Computed values

## Hf2YCa3As6(010) surface (C2/m), slab thickness = 11.9 Å
HSE results
calculated VBM–CBM gap: 0.00 eV

## Th2S2SeH2, bismuth at the selenium position in a sheet, 1 of 4 replaced
HSE12 results
electron affinity: 6.48 eV

## MgZr3Rh4 (R-3m)
r²SCAN results
V/N: 17.1 Å³/atom

## Cr2WTa (P4/mmm), neutral nitrogen interstitial, 32 atoms per supercell, pure elements as reference
r²SCAN+rVV10 results
formation enthalpy: -1.24 eV

## Y4Au3Zn (P4/mmm), (110) surface, 12.6 Å film
DFT-LDA results
remark: doubtful: it includes the strain energy of another functional's geometry
surface energy γ: 1.20 J/m^2

## CuGeP2 (I-42d), (110) surface, 3.7 Å film
PET-OMAD-S (machine-learned potential) results
surface energy γ: 0.84 J/m^2

## Cu2Ru10WMo3 (Imm2)
PET-OMAD-S (machine-learned potential) results
bulk modulus: 285 GPa

## Co2La(11-20) surface (P6/mmm), slab thickness = 7.8 Å
GGA-PBEsol results
mean density of states in a window of roughly ±0.2 eV centred on EF: 1.237 states/eV per atom
near-EF spin polarization: -45.43 %
maximum spin magnetic moment on a single atom: 1.167 Bohr magnetons

## LaMgNO(100) surface (Pca2_1), slab thickness = 14.2 Å
GGA-PBEsol results
E_vac − E_VBM: 3.44 eV

## PdCo4Sc5 (P4/mmm)
HSE results
mean density of states in a window of roughly ±0.2 eV centred on EF: 0.331 states/eV per atom

## GaIr2YCa (Imm2)
r²SCAN results
calculated VBM–CBM gap: 0.00 eV

## Sc3PTe (P2_1/m), bromine at the tellurium position, 1 of 6 replaced
HSE results
mean density of states in a window of roughly ±0.4 eV centred on EF: 0.557 states/eV per atom

## RuAsSe(010) surface (P2_1/c), slab thickness = 9.1 Å
HISS results
calculated VBM–CBM gap: 0.45 eV

## BiLaO2Te (I4mm), neutral vacant lanthanum site, 25 atoms per supercell, pure elements as reference
HSE results
remark: doubtful: the cell, or its vacuum, may be too small for this result
formation enthalpy: 8.95 eV

## Ga4InAs2Sb3(100) surface (I-4m2), slab thickness = 8.5 Å
HSE results
calculated VBM–CBM gap: 0.92 eV

## LiBaInCl6 (P312), neutral Cl interstitial, 27-atom cell
DD-PBE0 results
remark: doubtful
calculated largest Eg near the Fermi energy: 3.807 eV